Computed values

| compound | space group | case | method | remark | A_iso(⁶⁹Ga) [MHz] | anisotropic part (A∥ − a_iso)/2 of the ⁶⁹Ga hyperfine interaction [MHz] |
|---|---|---|---|---|---|---|
| monoclinic Ga₂O₃ | - | iridium incorporated on the gallium sublattice, charge +1, spin 1/2, on the Ga site with 6 O at a mean 2.00 Å, about Cs symmetry, nucleus: Ga with 6 O at 1.91 to 2.14 Å, 3.13 Å from the atom with the most spin, mean of 2 alike | DD-PBE0 on HSE06 geometries | the isotropic part lacks core polarization | 21.4 | 1.23 |
| wurtzite GaN | P63mc | Rh on Ga's site, charge +1, spin 1/2, about C1 symmetry, nucleus: Ga with 4 N at 1.94 to 1.99 Å, 3.24 Å from the atom with the most spin | DD-PBE0 on HSE06 geometries | the isotropic part lacks core polarization | 27.5 | 2.56 |
| GaAs | - | defect pair of antisite arsenic on the gallium sublattice and boron incorporated on the gallium sublattice, charge +1, spin 1/2, about Cs symmetry, nucleus: Ga with 4 As at 2.45 to 2.49 Å, 5.72 Å from the atom with the most spin | DD-PBE0 on HSE06 geometries | the isotropic part lacks core polarization | 112 | 4.97 |
| GaP | - | defect pair of nitrogen incorporated on the phosphorus sublattice and oxygen incorporated on the phosphorus sublattice, charge 0, spin 1/2, about Cs symmetry, nucleus: Ga with 4 P at 2.36 Å, 3.89 Å from the atom with the most spin, mean of 2 alike | r2SCAN on HSE06 geometries | the isotropic part lacks core polarization; in a test radical the isotropic part was over 25% off the all-electron value | 77.9 | 4.75 |